Computed values

ScF3 (Pm-3m); HSE06 hybrid DFT; calculated band gap 8.82 eV
NaLaO(OH)$_{2}$ (Fmmm); HSE06 hybrid DFT; volume 13.3 Å³/atom